B2GP-PLYP-D3(BJ)//ωB97X-D3(BJ) gives gaseous MnCp(CO)(N2)⁺ (sextet, cation of: carbonyl(cyclopentadienyl)(dinitrogen)manganese) (remark: a ground state's spin is unsure) an electronic energy of the quartet relative to the sextet of 0.32 eV.